We ran HSE06 hybrid DFT on a C_i center in 4H-silicon carbide (4H polytype, charge 0, spin 1, about Cs symmetry, nucleus: C with 1 C at 1.36 Å and 2 Si at 1.78 Å, part of the defect and with the most spin) and found that its isotropic HFCC for ¹³C is 18.2 MHz, its ¹³C anisotropic hyperfine parameter b (A∥ = a + 2b) is 26.2 MHz, its Voronoi spin population of the atom is 0.667 electrons, its site-projected net spin of s character (PAW sphere) is 0.017 electrons and its local p-channel spin population (PAW-sphere projection) is 0.350 electrons.